Simulation summary

r²SCAN+rVV10//rev-vdW-DF2 run on Ni2Si (space group Pnma), (111) surface, outer planes as cut: Si/Si/Ni/Ni at depths of 0.0/0.2/0.8/0.9 Å, axes: 5.0 × 3.7 × 7.0 Å (remark: not checked against measurements) finished: surface energy γ (at mid-range chemical potentials) = 2.60 J m⁻²
r²SCAN+rVV10 run on h-BN (space group P63/mmc), Ir on B's site finished: nearest-neighbor Ir-N distance (charge state -1) = 1.99 Å, off-center displacement of Ir (charge state -1) = 1.35 Å, nearest-neighbor Ir-N distance (charge state -3) = 2.07 Å, off-center displacement of Ir (charge state -3) = 1.05 Å
rev-vdW-DF2//r²SCAN+rVV10 run on amorphous SiO2 with 4.1 OH per 100 Å² of surface, reaction O-H* + Hf(MeCp)2Me(OMe) → O-Hf(MeCp)2(OMe)* + CH4 (Hf(MeCp)2Me(OMe) = methoxo(methyl)bis(methylcyclopentadienyl)hafnium) at a full inhibitor layer of trimethoxy(propyl)silane (bound by Si(nPr)(OMe)3 + H* → SiC5H13O2* + CH4O; 2.8 per nm²), less one molecule per cell,, lateral cell area: 1.45 nm² (remark: not checked against measurements; an unconfirmed saddle; one patch of a glass that a learned potential made; the slab has a lower form) finished: TS energy relative to separated reactants = 0.40 eV, E_a from the adsorbed state = 1.18 eV, change in transition-state energy on inhibition, inhibited minus uninhibited, most favourable site on each surface = 1.12 eV
PBE0-D3(BJ) run on gas-phase reaction Ta(NEt)(NEtMe)3 → Ta(NEt)(NEtMe)2 + NEtMe (remark: not checked against measurements) finished: bond dissociation enthalpy, ΔH_298 = 368.1 kJ mol⁻¹, reaction entropy ΔS_r (298 K, 1 bar) = 216 J/(mol K)
ωB97M-V/SMD//B3LYP-D4 with no outer waters run on [As(C2H4NO2)(OH)5]⁻ anion in water, octahedral, singlet, ligand bound by 1 amine N; ligand, in any protonation state: glycinate finished: energy of the highest occupied molecular orbital = -9.897 eV, orbital energy of the possibly diffuse LUMO = 0.684 eV, implicit-solvent free energy of solvation = -320.7 kJ mol⁻¹, dipole moment relative to the centre of mass = 9.80 D
HSE run on α-aluminum(III) oxide, Br on the O site (BrO) (remark: a lower state may be missing; the carriers may be the host's own; a charge may not be stable; the host's gap may be too narrow; this method missed its lab check) finished: transition level (3+/1+) above E_v = 0.47 eV, transition level (3+/1+) below E_c = 7.64 eV
LAK on r²SCAN geometries run on non-crystalline Ga-Zn oxide of metal composition Ga:Zn = 1:2, O atom (bonded to 2 Ga and 2 Zn; to 2 Ga and 1 Zn without the defect; 2.66 Å from the defect) at an O vacancy holding two H (charge 0; as two H on metals; the missing O was bonded to 2 Ga and 1 Zn; nearest metals Ga at 1.8 Å, Zn at 2.0 Å, Zn at 2.5 Å, Zn at 2.6 Å and Zn at 3.5 Å) (remark: such values missed their lab check; a learned potential made the glass; includes a lasting rearrangement of the glass) finished: NQCC C_Q for ¹⁷O = 3.55 MHz
HSE06 + transition-state theory with a kT/h prefactor run on regular Al-O bond near the interface of Al2O3 on cation-terminated In0.5Ga0.5As(001), 1.3 Å into the amorphous Al2O3 from interface 1, the upper cation-terminated (001) face of In0.5Ga0.5As against Al2O3, total charge 0, reaction: among the atoms of Al-O + H2, a step that breaks Ga-O, O-Al, O-Al and H-H and forms Ga-H, In-O and O-H (remark: one path at one site in one model; a more direct path may be much lower; not checked against measurements) finished: zero-point-corrected log10 of the reverse reaction rate in s⁻¹ at 125 °C = 1.8, zero-point-corrected log10 of the reverse reaction rate in s⁻¹ at 400 °C = 6.6
binary-encounter-Bethe (BEB) theory on Hartree-Fock orbitals with an ωB97M-V threshold run on gaseous StBu, name: tert-butanethiyl radical finished: peak value of the total electron ionisation cross-section Q_ion = 14.0 Å²
HSE run on sinoite (disilicon dinitride oxide), vacancy–vacancy complex (VO–VSi), charge -1, spin 1/2, about C1 symmetry, nucleus: Si with 3 N at 1.63 to 1.78 Å and 1 O at 1.67 Å, 4.45 Å from the atom with the most spin (remark: the isotropic part lacks core polarization) finished: weakest principal silicon-29 hyperfine coupling = -7.68 MHz, middle principal silicon-29 HFC value by magnitude = -7.79 MHz, ²⁹Si HF tensor principal value A_ii (largest in magnitude) = -11.3 MHz
r²SCAN run on self-trapped holes (a peroxide at charge +2) in amorphous In-Ga-Zn oxide (In:Ga:Zn = 2:1:3), charge +2, as a peroxide ion, with O bonded to Zn at 2.16 Å, In at 2.22 Å, and O bonded to Ga at 1.90 Å, Zn at 2.18 Å, Zn at 2.22 Å (remark: a learned potential made the glass; the holes would rather be in the valence band) finished: interatomic distance in the O–O bond = 1.502 Å, highest local vibrational mode frequency of the defect (harmonic, frozen host) = 834 1/cm, mean Bader atomic charge Q_B of the specified O atoms = -0.72 e
HSE06 (partly with r²SCAN force constants) + T-matrix and Boltzmann transport run on monoclinic hafnium(IV) oxide (space group P21/c), P on the Hf site (PHf), 1E20 defects/cm3 of charge -1, P relaxes away from the ideal site, phonon scattering by carriers not included (remark: the same calculation in r2SCAN missed its lab check on dopants that give free carriers; the host's anharmonic force constants fit less well than usual) finished: mean rate of pure mass-difference scattering of phonons by defects at 1.5 THz = 0.68 ns⁻¹, mean rate of pure mass-difference scattering of phonons by defects at 2 THz = 2.1 ns⁻¹, mean rate of pure mass-difference scattering of phonons by defects at 3 THz = 12 ns⁻¹, mean rate of pure mass-difference scattering of phonons by defects at 4 THz = 37 ns⁻¹, mean rate of pure mass-difference scattering of phonons by defects at 6 THz = 51 ns⁻¹, mean rate of pure mass-difference scattering of phonons by defects at 8 THz = 20 ns⁻¹